DFT results

PBEsol run on Ba₃Se₂Te (space group P3̄m1), on the lattice of Pb3Se2Te finished: mean distance to the nearest neighbour = 3.084 Å, mean distance from the Ba site to its 6 nearest neighbours = 3.108 Å